formula  case  functional  remark  result
c-boron nitride  V_N, energetically preferred configuration in each charge state  DD-r2SCAN  not checked against measurements  E(0/+1) - E_VBM 5.03 eV; pressure coefficient of ε(+1/0) − E_V -3 meV/GPa; pressure coefficient of E_C − ε(+1/0) 6 meV/GPa
hydroxylated α-Al2O3(0001), with 15.3 bridging OH per nm²  band of the O-H stretch of hydrogen-bonded OH bonded to two Al (one mode per cell) at the reacting site after the step O-MoF5* + H2O → O-MoF4(OH)* + HF (earlier: MoF6 binds at O-H and loses F as HF), 1.4 nm² cell  DFT (PBEsol)  the product may have lower forms  average length of the stretching bonds 0.976 Å